Computed values

NbMoN2 (space group P-6m2) by PBE (remark: doubtful: it includes the strain energy of another functional's geometry) => formation energy -0.61 eV/atom
WSiC2 (space group P3m1) by PBEsol => formation energy 0.24 eV/atom
KNbSe3 (space group R3m) by PBEsol => formation energy -0.77 eV/atom
B2 CoFe (space group Pm-3m) by LDA (remark: doubtful: it includes the strain energy of another functional's geometry) => formation energy 0.06 eV/atom
LaTe2 (space group Pmmn) by LDA (remark: doubtful: it includes the strain energy of another functional's geometry) => formation energy -1.43 eV/atom
RbBiF6 (space group R-3) by SevenNet-l3i5 (machine-learned potential) => formation energy -2.26 eV/atom
NaCsClI (space group P4/mmm) by PET-OMAD-S (machine-learned potential) => formation energy -1.55 eV/atom
ZrGeSi2O8 (space group Pm) by PBE (remark: doubtful: it includes the strain energy of another functional's geometry) => formation energy -2.39 eV/atom